Calculations on the (100) surface of Ga5P2As2Sb (space group C2) (17.9 Å film) with DFT (LDA) yield an IP of 4.99 eV.

With HISS, we obtain for a (100)-oriented surface of barium nickel gold phosphide (BaNiAuP) (space group P4/nmm) (film thickness 3.9 Å) an IP of 4.86 eV.

With HISS, we obtain for Na5Cl4Br(110) surface (space group C2/m) (film thickness 7.6 Å) an IP of 7.83 eV.

Calculations on wolframite-type gallium niobate(001) surface (film thickness 7.4 Å) with DFT-PBEsol yield an IP of 6.77 eV.

Calculations on the (010) surface of Ga3NAsSb (space group Cm) (3.8 Å film) with r²SCAN+SOC yield an IP of 5.46 eV.

With DFT-HSE06, we obtain for a (110)-oriented surface of potassium indium bromide (K3In2Br5) (space group I4/mmm) (film thickness 13.0 Å) an IP of 5.14 eV.

With DFT-r2SCAN, we obtain for a (100)-oriented film of indium gallium nitride (InGaN2) (~8 Å slab cut parallel to the {11-20} planes of the hexagonal parent structure) an IP of 5.50 eV.

With DFT-PBEsol, we obtain for a (110)-oriented surface of ytterbium cerium selenide (YbCeSe3) (space group Cmcm) (film thickness 3.8 Å) (remark: doubtful) an IP of 4.99 eV.

Calculations on Ag2HgSnS3Te(010) surface (space group Cm) (film thickness 12.3 Å) with DFT-HSE06 yield an IP of 6.45 eV.

With DFT-r2SCAN, we obtain for a (11-20)-oriented surface of barium osmium fluoride (BaOsF6) (space group R-3) (film thickness 7.5 Å) an IP of 5.58 eV.

Calculations on a (10-10)-oriented surface of magnesium lead sulfide (MgPb3S4) (space group R-3m) (film thickness 3.5 Å) with DFT-PBEsol yield an IP of 4.34 eV.

In the lab, ZnO (P63mc) shows an ionisation energy of 7.82 eV (photothreshold). Calculations on rock-salt zinc oxide(110) surface (film thickness 7.6 Å) with HSE03 yield an IP of 5.76 eV.